Simulation summary

| Crystal | Symmetry | Case | Functional | Remark | Result |
|---|---|---|---|---|---|
| VO2 | No. 26 | - | PBE | not the ground state; doubtful: the cell's symmetry or starting geometry may have kept it from a lower structure | DOS near EF (about ±0.4 eV) 0.633 states/eV per atom; largest local magnetic moment (spin contribution) 0.883 Bohr magnetons |
| W3MoS2Te6 | Pm | -3.6% uniaxial strain along [100], other dimensions held | r2SCAN+D3(BJ) | - | DOS near EF (about ±0.4 eV) 0.220 states/eV per atom; energy relative to the unstrained structure 18.69 meV per atom; uniaxial stress σ (positive in tension) -6.943 GPa |
| GaB5N5P | No. 156 | - | PBE+D3(BJ) | - | DOS near EF (about ±0.4 eV) 0.260 states/eV per atom |
| HfZr2NbO8 | No. 25 | - | SCAN | doubtful | DOS near EF (about ±0.4 eV) 0.252 states/eV per atom |
| WTiS3Se | No. 156 | - | PBE+D3(BJ) | - | DOS near EF (about ±0.4 eV) 0.271 states/eV per atom |
| NbSiCSn | No. 156 | - | rVV10 | - | DOS near EF (about ±0.4 eV) 0.723 states/eV per atom |
| Zr3NbO8 | No. 166 | - | rSCAN | doubtful | DOS near EF (about ±0.4 eV) 0.318 states/eV per atom |
| ZnCuRh4O8 | No. 216 | -2.4% biaxial strain in the (111) plane | PBE+U | - | DOS near EF (about ±0.4 eV) 0.384 states/eV per atom; energy relative to the unstrained structure 9.915 meV per atom; average in-plane stress (tensile positive) -5.553 GPa |
| Zr2CN | No. 166 | - | PBE | - | DOS near EF (about ±0.4 eV) 0.251 states/eV per atom |
| Hf2Ti3VN6 | Cm | +1.5% uniaxial strain along [001] | r²SCAN | - | DOS near EF (about ±0.4 eV) 0.389 states/eV per atom; energy relative to the unstrained structure 3.011 meV per atom; uniaxial stress σ (positive in tension) 6.305 GPa |
| HfNbAlC | No. 186 | - | PBEsol | - | DOS near EF (about ±0.4 eV) 0.312 states/eV per atom |
| Ti4Mo4C5 | Cm | -1% biaxial strain in the (010) plane | PBE | - | DOS near EF (about ±0.4 eV) 0.521 states/eV per atom; energy relative to the unstrained structure 3.435 meV per atom; average in-plane stress (tensile positive) -4.562 GPa |
| Mg14AgSb | No. 187 | - | TPSS | - | DOS near EF (about ±0.4 eV) 0.382 states/eV per atom |
| Co4NiSi10 | No. 71 | -1.6% biaxial strain in the (001) plane | LDA | - | DOS near EF (about ±0.4 eV) 0.289 states/eV per atom |
| Os2Al3C | No. 31 | at 8 GPa | PBE | - | DOS near EF (about ±0.4 eV) 0.537 states/eV per atom |
| BiNbTe4 | No. 11 | at 3 GPa | PBE+D3(BJ) | - | DOS near EF (about ±0.4 eV) 0.566 states/eV per atom |
| Ta5Nb5N12 | P321 | on the lattice of Ta5V5N12 | PBEsol | - | DOS near EF (about ±0.4 eV) 0.260 states/eV per atom |
| YBi2 | No. 64 | +1.8% shear strain between [001] and [100] | PBEsol | - | DOS near EF (about ±0.4 eV) 0.427 states/eV per atom; energy relative to the unstrained structure 0.287 meV per atom; stress in shear 0.102 GPa |
| Au9HgSn2 | C2 | +3% biaxial strain in the (001) plane | r2SCAN+rVV10 | - | DOS near EF (about ±0.4 eV) 0.285 states/eV per atom |
| Ru2NiAl3 | Pmmm | +0.75% uniaxial strain along [100] | LDA | - | DOS near EF (about ±0.4 eV) 0.371 states/eV per atom |
| SrZrRu6Si4 | No. 191 | at 8 GPa | PBEsol | - | DOS near EF (about ±0.4 eV) 0.803 states/eV per atom |
| RuCo3Si8 | C2/m | at 5 GPa | PBE | - | DOS near EF (about ±0.4 eV) 0.410 states/eV per atom |
| Ti6AlSiC4 | No. 187 | at 2 GPa | optB88-vdW | - | DOS near EF (about ±0.4 eV) 0.315 states/eV per atom |
| Mg3Cu2O4Cl2 | I4/mmm | at 6 GPa | revTPSS | - | DOS near EF (about ±0.4 eV) 0.143 states/eV per atom |